{"compound": "5-ML MoS2 with AbA/BaB/AcA/CbC/BcB interlayer registry", "system": "sites lettered from the bottom, anions in capitals", "method": "rev-vdW-DF2", "remark": "not checked against measurements", "VBM relative to the vacuum level above [eV]": -5.578, "EC − E_vac,top [eV]": -4.672}